## Mg8O7N [Fmmm], close pair
PBEsol results
computed largest spacing between adjacent energy levels near the Fermi level: 3.266 eV
computed HOMO-LUMO gap: 0.000 eV

## kyanite (Al₂SiO₅), V_Si⁰ (site 1 of 2), periodic cell with 32 atoms
HSE06@PBE results
computed largest spacing between adjacent energy levels near the Fermi level: 3.837 eV
computed HOMO-LUMO gap: 1.694 eV
net μ_spin per cell: 4 Bohr magnetons
maximum site-projected spin moment: 0.524 Bohr magnetons
lab value: undoped Al2SiO5 (kyanite, P-1): band gap = 9.4 eV (300 K, normal-incidence specular reflectance)

## Cd₅S₃Se₂ [#160]
HSE06@PBE results
computed largest spacing between adjacent energy levels near the Fermi level: 1.572 eV
computed HOMO-LUMO gap: 1.572 eV

## SnSiO₄ [#7], B_Si, substituted fraction x = 1/4
LDA results
computed largest spacing between adjacent energy levels near the Fermi level: 1.409 eV
computed HOMO-LUMO gap: 0.815 eV

## HfGe2SiO8 [Pmmm], Ga substituting for Ge (site 1 of 2), 1 in 6
HSE06 results
computed largest spacing between adjacent energy levels near the Fermi level: 3.159 eV
computed HOMO-LUMO gap: 0.000 eV

## Ga3AlAs2P2 [P1], Pb substituting for Ga (site 3 of 3), 1 in 12
r²SCAN+rVV10 results
computed largest spacing between adjacent energy levels near the Fermi level: 0.893 eV
computed HOMO-LUMO gap: 0.000 eV

## γ-P₃N₅
HSE06@PBE results
computed largest spacing between adjacent energy levels near the Fermi level: 4.113 eV
computed HOMO-LUMO gap: 4.113 eV
lab value: P3N5 (amorphous): optical gap = 5.1 eV (film, approximate value)

## Cd₂HgZn₂S₅ [#160], V_S⁰ (next to 3 Cd and 1 Zn), periodic cell with 30 atoms
r²SCAN+rVV10 results
computed largest spacing between adjacent energy levels near the Fermi level: 1.141 eV
computed HOMO-LUMO gap: 1.141 eV

## Sn₂S₃Se [#46]
HSE06@PBE results
computed largest spacing between adjacent energy levels near the Fermi level: 1.515 eV
computed HOMO-LUMO gap: 1.515 eV

## Mo₄SeS₇ [#8]
LDA results
computed largest spacing between adjacent energy levels near the Fermi level: 0.701 eV
computed HOMO-LUMO gap: 0.701 eV

## Hf₂ZrS₃Se₃, S_Se⁰ (next to 1 Hf and 2 Zr) in a sheet, periodic cell with 27 atoms
PBE results
computed largest spacing between adjacent energy levels near the Fermi level: 0.748 eV
computed HOMO-LUMO gap: 0.748 eV

## SiO₂ [#119]
RPBE results
computed largest spacing between adjacent energy levels near the Fermi level: 6.468 eV
computed HOMO-LUMO gap: 6.468 eV
lab value: SiO2 (phase not stated): band gap = 9.0 eV (300 K)